First-principles data

Compound; Functional; Remark; Rate per path of hopping in the second easiest direction (25 °C) [s⁻¹]; Rate per path of hopping in the second easiest direction (100 °C) [s⁻¹]; Rate per path of hopping in the second easiest direction (250 °C) [s⁻¹]; Rate per path of hopping in the second easiest direction (400 °C) [s⁻¹]
lone Rh ad-atom on Mo(100); transition-state theory on PBEsol; "the same calculation in r2SCAN+rVV10 missed its lab check on barriers; a lower route may have been missed"; 2.6e-07; 0.0017; 37; 9400
a single Pd adatom on bare Si(100), with buckled dimers (p(2×2)); transition-state theory on PBEsol with r2SCAN+rVV10's prefactor; the same calculation in r2SCAN+rVV10 missed its lab check on barriers; 0.0071; 5.5; 11000; 720000
a single Ag adatom on bare β-Mo2N(001); transition-state theory on r2SCAN+rVV10 with rev-vdW-DF2's prefactor; "this method missed its lab check on barriers; the slab's magnetism may be an artefact"; 0.0059; 6.2; 17000; 1.4e+06
lone Ru ad-atom on Cu(110); transition-state theory on PBEsol with r2SCAN+rVV10's prefactor; "the same calculation in r2SCAN+rVV10 missed its lab check on barriers; the adatom is metastable, as it's lower once it enters or rearranges the surface"; 2.3e-25; 7.3e-18; 2.5e-09; 0.00014
single nickel adatom on a bare AlN(10-10) surface; transition-state theory on r2SCAN+rVV10; "this method missed its lab check on barriers; assumes that the spin changes freely along the path; functionals disagree on its spin"; 1.2e-12; 1.2e-07; 0.062; 90
lone Ru adatom on W(110) with 0.5 ML of O preadsorbed at threefold hollows in a (2×1) pattern; transition-state theory on rev-vdW-DF2 with r2SCAN+rVV10's prefactor; "the same calculation in r2SCAN+rVV10 missed its lab check on barriers; the adatom is metastable, as it's lower once it enters or rearranges the surface"; 7.5e-11; 2.6e-06; 0.39; 290